First-principles data

Within PET-OMat-S (machine-learned potential), Cr5Ga2C3 (R-3m, no. 166) is found to have a shear modulus (Hill average) of 111.1 GPa, a Young's modulus (Hill average) of 274.1 GPa, an elastic constant C11 of 305.0 GPa, an elastic constant C12 of 84.40 GPa, an elastic constant C13 of 114.2 GPa and an elastic constant C33 of 308.1 GPa.

Within PBEsol, YLu2Hg3 (P4/mmm) is found to have a volume of 23.7 Å³/atom.

Cd5SSeTe3 (R3m, no. 160) (biaxial ε∥ = +4.5%, (0001) plane) was studied in HSE06, where its volume equals 33.7 Å³/atom.

Within r2SCAN, Ag3InGa2Se6 (C2/m, no. 12) (under uniaxial strain of +3% in the [100] direction) (remark: doubtful: the cells may differ in a second way, such as a distortion that only some of them made, so their differences needn't come from the stated change) is found to have a lattice constant b of 11.38 Å, a lattice constant c of 6.872 Å, a mean distance to the nearest neighbour of 2.625 Å, a shortest distance from Ag to its first shell of neighbours of 2.636 Å, a longest distance from Ag to its first shell of neighbours of 3.007 Å and a mean transverse strain of -0.628 %.

Hg3Pb4S3Se4 (R3m, no. 160) was studied in PBEsol, where its density equals 8.841 g/cm³, its mean distance to the nearest neighbour equals 2.883 Å, its lattice constant a equals 4.140 Å, its lattice constant c equals 69.96 Å and its mean distance from the Hg site to its 6 nearest neighbours equals 2.816 Å.

PdNb2S6 (C2/m) was studied in LDA, where its density of states within about 0.2 eV of the Fermi level equals 0.174 states/eV per atom.

HgCd3Zn4Te8 (R3m, no. 160) was studied in AK13, where its hole mass (harmonic mean over directions) equals 0.295 m_e.

SnZnSi2O6 (R3, no. 146) was studied in HSE06+BSE, where its binding energy of the lowest direct exciton equals 0.876 eV, its energy of the lowest bright exciton equals 3.297 eV, its onset of strong absorption (10 per μm) equals 3.143 eV, its reflectance at 589 nm equals 12.20 % and its refractive index at 589 nm equals 2.073.

TiIrCu4 (F-43m) (-1.2% biaxial strain in the (001) plane) was studied in PBEsol, where its density of states within about 0.2 eV of the Fermi level equals 0.772 states/eV per atom, its energy relative to the unstrained cell equals 3.914 meV/atom and its mean in-plane stress, positive in tension equals -4.382 GPa.

AgAu2Fe4 (Cmmm, no. 65) was studied in PET-OMat-S (machine-learned potential), where its formation energy equals 0.20 eV/atom.

MgPd4Ag4 (I4/mmm, no. 139) (biaxial ε∥ = +1.5%, (110) plane) was studied in mTASK, where its density of states within about 0.2 eV of the Fermi level equals 0.283 states/eV per atom.

BaPbTiSe4 (P21/m) was studied in SevenNet-0 (machine-learned potential) (remark: without LO-TO splitting), where its highest zone-center phonon frequency equals 329 cm-1.

Within HSE06, TaRu2RhAl2 (P4mm, no. 99) is found to have a calculated band gap of 0.00 eV.

Within TASK, Fe3TlCd2 (P4/mmm) is found to have a density of states within about 0.2 eV of the Fermi level of 0.437 states/eV per atom, a spin polarisation near the Fermi level of -48.30 % and a largest spin moment on one atom of 3.141 μB.

Within PBEsol, Mn3Au5 (P4/mmm, no. 123) is found to have a density of states within about 0.2 eV of the Fermi level of 0.391 states/eV per atom, a spin polarisation near the Fermi level of -19.86 % and a largest spin moment on one atom of 3.809 μB.

AgSmO2 (R-3m, no. 166) was studied in MACE-MPA-0 (machine-learned potential), where its volume equals 15.5 Å³/atom.

MnFe2Pt (I-4m2, no. 119) was studied in PBEsol (remark: not the ground state), where its density equals 12.99 g/cm³, its mean distance to the nearest neighbour equals 2.532 Å, its lattice constant a equals 3.581 Å, its lattice constant c equals 7.212 Å and its mean distance from the Mn site to its 12 nearest neighbours equals 2.538 Å.

Within PBEsol, CrNi3 (P63/mmc, no. 194) (remark: not the ground state) is found to have a density of states within about 0.2 eV of the Fermi level of 1.267 states/eV per atom, a spin polarisation near the Fermi level of 69.60 % and a largest spin moment on one atom of 1.690 μB.

SbS2 (Pa-3, no. 205) was studied in LDA, where its density of states within about 0.4 eV of the Fermi level equals 0.705 states/eV per atom.

Within LDA, ordered MgTe0.375Se0.625 (Cm, no. 8) is found to have a mean electron effective mass of 0.18 m_e.

Within r2SCAN, MgZrPd2 (P63/mmc) is found to have a lattice constant a of 4.390 Å, a lattice constant c of 8.563 Å, a density of 7.631 g/cm³ and a mean distance to the nearest neighbour of 2.706 Å.

Within HSE06, K2AcBiSe4 (P2/m, no. 10) is found to have a formation energy of -1.43 eV/atom.

Within rVV10, C4H9NO4S (Pc, no. 7) is found to have a hole mass (harmonic mean over directions) of 2.255 m_e.

WV2C (Cmcm, no. 63) was studied in r2SCAN, where its volume equals 11.3 Å³/atom.

NbCoPtAl (F-43m, no. 216) was studied in r2SCAN, where its reflectance at 589 nm equals 52.00 %, its refractive index at 589 nm equals 4.621, its extinction coefficient at 589 nm equals 2.629, its refractive index at 193 nm equals 2.065 and its extinction coefficient at 193 nm equals 2.392.

NiOF3 (C2/m, no. 12) was studied in HSE06 (remark: doubtful: the run may have ended in a false, metastable or unconverged electronic or spin state), where its largest spin moment on one atom equals 1.176 μB.

Fe4Pd3Ni (I4/mmm, no. 139) (biaxial ε∥ = +1.6%, (001) plane) was studied in vdW-DF-cx, where its density of states within about 0.2 eV of the Fermi level equals 0.688 states/eV per atom, its spin polarisation near the Fermi level equals -63.12 % and its largest spin moment on one atom equals 2.815 μB.

C6H9N5Pd (P-1, no. 2) was studied in DD-r2SCANH, where its calculated band gap equals 6.58 eV.

Within HSE06, ZrHg2Sb (I-4m2) (-2.4% biaxial strain in the (001) plane, other dimensions held) is found to have a calculated band gap of 0.00 eV.

Within rev-vdW-DF2, Bi2Sb4SeTe8 (P3m1, no. 156) (+4.5% shear, axes [1-100] and [11-20]) is found to have an energy relative to the unstrained cell of 5.489 meV/atom and a shear stress of 1.184 GPa.

SmNi2Sb2 (I4/mmm, no. 139) was studied in PBEsol (remark: not the ground state), where its density of states within about 0.2 eV of the Fermi level equals 2.402 states/eV per atom, its spin polarisation near the Fermi level equals 80.69 % and its largest spin moment on one atom equals 5.446 μB.

LaPdAs (P-6m2, no. 187) was studied in LAK, where its density of states within about 0.2 eV of the Fermi level equals 0.262 states/eV per atom and its mean Fermi velocity equals 3.040 10⁵ m/s.